Calculated properties

F atom loss from gas-phase C₂F₅COF⁻ to give CF₃CF₂CO⁻, parent molecule: pentafluoropropionyl fluoride | ωB97M-V//ωB97X-D3(BJ) (remark: not checked against measurements) | fragmentation energy at 0 K 3.95 eV
breaking of the H–O bond of surface-bound OH, giving H* and O*, on Mo(110) predosed to 8.0 O per nm², slab cell with a surface area of 1.12 nm² | rev-vdW-DF2 (remark: this method missed its lab check on clean surfaces' barriers; the layer rearranges into a higher form than its reference, and a lower one may exist) | transition-state energy relative to the adsorbed reactant 1.12 eV | E_TS − E(separately adsorbed products) 1.74 eV | ΔE_TS relative to the clean surface (gas-phase reference for both) 0.70 eV
aqueous-phase reaction of OH⁻ with GeH₂F-GeH₃ (Ge cluster model) that breaks the Ge-Ge bond, with 3 extra explicit water molecules and 1 M etchant, via an associative route | r²SCAN-D4/SMD//B3LYP-D4 (remark: this method missed its lab check; no saddle was found, so a constrained structure stands in for it) | Gibbs energy change from the separated reactants to transition state 2 (Ge–Ge bond scission) at 25 °C 66.2 kJ mol⁻¹
sphalerite-structure GaN:B (2.08 at.% of cations), 0 GPa, Ga₄₇BN₄₈ quasirandom supercell, single configuration | HSE06 on r²SCAN+rVV10 geometries (remark: this method missed its lab check) | calculated bandgap energy (counting any defect levels) 3.1 eV
NiRhP [P-62m], r2SCAN structure | r²SCAN with spin–orbit coupling | mean Fermi velocity v_F 3.31 ×10⁵ m/s
amorphous Si₃N₄ surface with 4.3 NH₂ nm⁻² and 4.3 NH nm⁻², reaction [C6H5S]* + HfCp(NMe2)3 → NMe2* + [C6H5S]Hf(C5H5)(NMe2)2 (HfCp(NMe2)3 = (cyclopentadienyl)tris(dimethylamido)hafnium) at a full inhibitor layer of benzenethiol (bound by PhSH + NH2* → C6H5S* + NH3; 3.4 per nm²), 10 Pa gas pressure, 1.16 nm² cell | transition-state theory on r²SCAN+rVV10 (remark: not checked against measurements; from a constrained structure, not a true saddle; its edge-sharing tetrahedra may be unusually reactive; one patch of a glass that a learned potential made; the slab has a lower form; with estimated vibrations) | k_B T² d ln k/dT for the reaction from the adsorbed state at 250 °C 5.67 eV | log10(ν / s⁻¹) of the reaction out of the adsorbed state at 250 °C 11.0 | lg(k/s⁻¹) for the reaction starting from the adsorbed state, 250 °C -43.6 | log10 of the reaction probability at 250 °C -56.7
alpha-quartz silica [#154], H in an interstitial position complexed with Si-site Ga (Hᵢ–Ga_Si), charge +1, spin 1/2, about C1 symmetry, nucleus: Si with 4 O at 1.60 to 1.64 Å, 3.86 Å from the atom with the most spin | r²SCAN on HSE06 geometries (remark: HSE06, which gave the structure, may spread the hole too far) | net spin within the atom's Voronoi cell -0.002 electrons
β-ZrF₄(100) bearing one additional ZrF₄ unit, reaction Zr* + 4 F* + 2 H(Me2amd)(g) → ZrF2(Me2amd)2(g) + 2 HF(g) (Me2amd = N,N'-dimethylacetamidinate) at the added Zr atom (originally bonded to 6 F), 1.54 nm² slab cell | HSE06-D3(BJ)//r²SCAN+rVV10 (remark: r2SCAN+rVV10 missed its lab check on which materials etch) | overall reaction energy per removed atom 2.34 eV
(Gd, Sc)-codoped Hf₀.₅Zr₀.₅O₂ in the antipolar Pbca structure (6.25% and 6.25% cation substitution, respectively, with compensating vacancies at 3.12% of O sites), 0 GPa, Hf₁₄Zr₁₄Gd₂Sc₂O₆₂ quasirandom supercell, single configuration | r²SCAN+rVV10 (remark: not checked against measurements) | minimum pseudocubic lattice parameter 5.057 Å | b_pc (a_pc ≤ b_pc ≤ c_pc) 5.100 Å | length of the longest pseudocubic cell edge 5.229 Å
CN* on Si/Ti-terminated Ti₅Si₃(0001), slab cell with a surface area of 1.44 nm² | rev-vdW-DF2 (remark: the surface itself rearranges; at best metastable in rev-vdW-DF2) | φ (coverage 6.9 nm⁻²) 5.48 eV | average Bader charge per adsorbate at a coverage of 6.9 nm⁻² -1.87 e | φ (coverage 8.3 nm⁻²) 5.96 eV | average Bader charge per adsorbate at a coverage of 8.3 nm⁻² -1.66 e
TaB₂ (tantalum diboride) [#191], B-site Al (Al_B) | r2SCAN (remark: not checked against measurements; the ideal crystal is unstable in this method) | Al impurity formation energy, referenced to bulk Al and bulk B 4.03 eV
oxygen vacancy in amorphous In–Ga–O (In:Ga = 3:1), sample-averaged | HISS (remark: a learned potential made the glass; not checked against measurements; some of its traps are shallow in r2SCAN, and may ionise in a larger cell) | E_c − E(+2/0), lowest-energy site for each charge state -0.24 eV